| compound | case | functional | remark | result |
|---|---|---|---|---|
| bare 4H-SiC(11-20) | Si atom (bonded to 3 C and N) of intact adsorbed SiMe3(NMe2), surface concentration Γ = 0.93 nm⁻² | r2SCAN+rVV10 | at best metastable, as a reacted form is lower | smallest bonded Si–C distance 1.86 Å; maximum Si–C bond length 1.88 Å; r(Si-N) 1.89 Å; perpendicular height above the outermost heavy atom of the adsorbate-free substrate 3.0 Å |
| hydroxylated monoclinic HfO2(-111) surface (2.3 terminal OH/nm², 2.3 bridging OH/nm²) | Si atom (bonded to 2 C and Cl, and to O of the surface) of intact adsorbed SiMe2Cl2, surface concentration Γ = 0.76 nm⁻² | r2SCAN+rVV10 | partly dissociated, with a bond stretched by over 18%; at best metastable, as a reacted form is lower | smallest bonded Si–C distance 1.85 Å; maximum Si–C bond length 1.87 Å; r(Si-Cl) 2.21 Å; d(Si–O_surf) 1.71 Å; perpendicular height above the outermost heavy atom of the adsorbate-free substrate 1.6 Å |
| pristine Re(0001) | Si atom (in C3H9Si; bonded to 3 C, and to 3 Re of the surface) of the adsorbed product of the step SiMe3(NMe2) → SiMe3* + NMe2*, surface concentration Γ = 0.95 nm⁻² | r2SCAN+rVV10 | the product may have lower forms | smallest bonded Si–C distance 1.91 Å; maximum Si–C bond length 1.92 Å; shortest Si(adsorbate)–Re(surface) bond length 2.60 Å; max. Si-Re bond length (adsorbate-substrate) 2.65 Å; perpendicular height above the outermost heavy atom of the adsorbate-free substrate 2.1 Å |